Q: What does r2SCAN give for the (010) surface of La24In7BO48 (space group Cm)?
A: The surface energy σ is 1.45 J/m2.

Q: What does r2SCAN give for the (110) surface of ScZrN2 (space group P4/mmm)?
A: The surface energy σ is 1.50 J/m2.

Task: estimate the PBEsol result for a (001)-oriented Pd5InAs surface (space group P4/mmm, No. 123).
Answer: surface energy σ 1.61 J/m2

Task: estimate the r2SCAN result for a (100)-oriented ZnGa2GeN4 surface (space group Pmn2_1, No. 31).
Answer: surface energy σ 1.93 J/m2

Task: estimate the r2SCAN result for a (10-11)-oriented Ba3Ta2O8 surface (space group R-3m, No. 166).
Answer: surface energy σ 0.63 J/m2

Task: estimate the r2SCAN+rVV10 result for a (10-1)-oriented PSe surface (space group P2_1/c, No. 14).
Answer: surface energy σ 0.14 J/m2

Q: What does r2SCAN+rVV10 give for a (110)-oriented KCdCl3 surface (space group Pnma, No. 62)?
A: The surface energy σ is 0.36 J/m2.

Q: What does r2SCAN give for the (001) surface of GeMoO4 (space group C2/m)?
A: The surface energy σ is 0.90 J/m2.

Q: What does r2SCAN give for the (10-14) surface of Ti5Sn2N3 (space group R-3m)?
A: The surface energy σ is 1.37 J/m2.

Task: estimate the r2SCAN result for a (110)-oriented 3C-SiC surface (space group F-43m, No. 216).
Answer: surface energy σ 3.19 J/m2
In the lab, SiC (hexagonal, P63mc) shows a mean surface energy of 3 J/m².

Task: estimate the r2SCAN result for a (111)-oriented Cu2BeGeS4 surface (space group I-42m, No. 121) (remark: may be polar).
Answer: surface energy σ 0.56 J/m2

Task: estimate the r2SCAN result for a (100)-oriented LuBi3Ta12O36 surface (space group Cm, No. 8).
Answer: surface energy σ 0.93 J/m2

Task: estimate the r2SCAN result for a (331)-oriented Cu2HfIn surface (space group Fm-3m, No. 225).
Answer: surface energy σ 1.61 J/m2

Q: What does r2SCAN+rVV10 give for the (210) surface of Si2H2S3 (space group P-421c)?
A: The surface energy σ is 0.16 J/m2.

Q: What does r2SCAN give for a (101)-oriented La3SiN surface (space group Pnma, No. 62)?
A: The surface energy σ is 0.78 J/m2.

Q: What does r2SCAN+rVV10 give for a (110)-oriented SrGeSe2 surface (space group Pmc2_1, No. 26)?
A: The surface energy σ is 0.49 J/m2.